DFT results

We ran DFT (r2SCAN) on CsRbNa2Ti2O6 (Amm2) (+3.6% uniaxial strain along [100], other dimensions held) (remark: without LO-TO splitting) and found that its highest-frequency Γ mode without LO–TO splitting is 808 cm^-1. We ran PET-MAD-S 1.6 (machine-learned potential) on Mg2SiGeN4 (Pc) and found that its bulk modulus B0 is 167 GPa. We ran hybrid DFT (HSE06) on YSc6AlN8 (Cmmm) and found that its calculated minimum direct band gap is 1.112 eV. We ran hybrid DFT (HSE06) on Ca3SnSe4 (P4/mmm) (at 2 GPa) and found that its calculated band-gap energy is 0.61 eV. When LiZn2GaSe4 (I-42m) is calculated with DFT-PBEsol, the low-frequency dielectric constant is 9.5. When Zr3Ru2NbN6 (P3m1) is calculated with MACE-MPA-0 (machine-learned potential), the volume per atom is 11.3 Å³ per atom. We ran DFT (LDA) on Ti3In (I4/mmm) (ε_[001] = +1%, uniaxial) (remark: without LO-TO splitting) and found that its highest-frequency Γ mode without LO–TO splitting is 270 cm^-1. We ran r2SCAN+SOC on MgZrAuZn (F-43m) and found that its calculated band-gap energy is 0.00 eV. When Sr3As2 (P-3m1) (on the lattice of Ca3As2) is calculated with DFT-PBEsol (remark: without LO-TO splitting), the highest-frequency Γ mode without LO–TO splitting is 210 cm^-1. We ran DFT (r2SCAN) on La2YCuO6 (P2/m) (remark: doubtful: two programs disagree under PBEsol) and found that its effective mass of electrons is 2.00 m₀. We ran r2SCAN+D3(BJ)-ATM on Cs2NaInH6 (Fm-3m) (under 4.5 GPa) and found that its volume per atom is 14.9 Å³ per atom. When Zr2NbMoC3 (R3m) (on the lattice of Ta2NbMoC3) is calculated with hybrid DFT (HSE06), the calculated band-gap energy is 0.00 eV. We ran PET-OMat-S (machine-learned potential) on Re3Si4 (I4/mmm) and found that its volume per atom is 13.3 Å³ per atom. We ran DFT (r2SCAN) on YIn2GaN4 (Pm) and found that its volume per atom is 15.0 Å³ per atom. We ran WC on ZrNiAl-type LaPdSn (ε_[11-20] = +1.5%, uniaxial) and found that its mean density of states in a window of roughly ±0.2 eV centred on EF is 0.301 states/eV per atom. When Heusler-type Mn3Si (ε_[001] = -1.2%, uniaxial) is calculated with DFT (r2SCAN) (remark: doubtful), the lowest zone-centre optic mode frequency (negative when imaginary) is 279.3 cm^-1. When TaTiGeSi3 (C2) is calculated with PET-OMat-S (machine-learned potential), the volume per atom is 14.9 Å³ per atom. We ran DFT (r2SCAN) on MoCoRh5In (Pmmm) and found that its formation energy is -0.19 eV atom⁻¹. When Na2YBiTe4 (P2/m) ((100) biaxial strain, ε = +1%) is calculated with DFT (r2SCAN), the a is 7.709 Å, the lattice parameter b is 4.499 Å, the c lattice constant is 8.029 Å, the D_calc is 5.397 g/cm^3, the average nearest-neighbor distance is 3.156 Å and the distance from sodium to the closest atom in its first coordination shell is 3.254 Å. When GaSb (R-3m) (+2% strain along the [0001] axis, no transverse cell relaxation) is calculated with BEEF-vdW, the mean density of states in a window of roughly ±0.2 eV centred on EF is 0.063 states/eV per atom, the ΔE vs. the undeformed cell is 3.047 meV atom⁻¹ and the σ_uniaxial (tensile > 0) is 1.642 GPa. We ran hybrid DFT (HSE06) on NbZr2C (Cmcm) and found that its formation energy is -0.23 eV atom⁻¹. We ran HISS on V5Ni (P2/m) (+1.5% biaxial strain in the (001) plane, other dimensions held) and found that its calculated band-gap energy is 0.00 eV. When K3Sc3Se2STe3 (Cm) is calculated with HISS, the calculated minimum direct band gap is 2.788 eV. We ran DFT-PBEsol on VNi6Bi (P4/mmm) ((001) biaxial strain, ε = -2%) and found that its lowest zone-centre optic mode frequency (negative when imaginary) is -32.70 cm^-1.